Simulation summary

With r2SCAN+rVV10, we obtain for AuCAs (Cmcm) a mass per unit volume of 9.57 g cm⁻³, a ΔE vs. competing phases of 231 meV/atom, an atomization energy per atom of 4.64 eV per atom and a DOS(E_F) of 0.26 per eV per atom.

With r2SCAN+rVV10, we obtain for InSbSiSe5 (P2_1/c) a mass per unit volume of 5.01 g cm⁻³, a ΔE vs. competing phases of 14 meV/atom and an atomization energy per atom of 3.45 eV per atom.

Calculations on MnZrSe3 (P2_1/m) with r2SCAN+rVV10 yield a mass per unit volume of 5.59 g cm⁻³, a ΔE vs. competing phases of 57 meV/atom, an atomization energy per atom of 4.77 eV per atom and a DOS(E_F) of 0.33 per eV per atom.

With r2SCAN+U+rVV10, we obtain for CuIr2O6 (P42/mnm) a mass per unit volume of 9.75 g cm⁻³, a ΔE vs. competing phases of -22 meV/atom and a DOS(E_F) of 0.35 per eV per atom.

Calculations on CoZnB (Cmcm) with r²SCAN yield a mass per unit volume of 7.53 g cm⁻³, a ΔE vs. competing phases of 42 meV/atom, an atomization energy per atom of 4.28 eV per atom and a DOS(E_F) of 0.30 per eV per atom.

Calculations on perovskite SrCoO3 with r²SCAN yield a mass per unit volume of 5.88 g cm⁻³, a ΔE vs. competing phases of 95 meV/atom, an atomization energy per atom of 4.95 eV per atom and a DOS(E_F) of 0.52 per eV per atom. Experimentally, SrCoO3 (Pm-3m) has a density of 5.605 g/cm³ (perovskite, from unit-cell volume).

Calculations on Fe6Pd (C2/m) with r²SCAN yield a mass per unit volume of 8.47 g cm⁻³, a ΔE vs. competing phases of 1 meV/atom, an atomization energy per atom of 4.62 eV per atom and a DOS(E_F) of 0.42 per eV per atom.

Calculations on Mg2(CH2O2N)(BO3) (C2) with r2SCAN+rVV10 yield a mass per unit volume of 2.13 g cm⁻³, a ΔE vs. competing phases of 74 meV/atom and an atomization energy per atom of 5.38 eV per atom.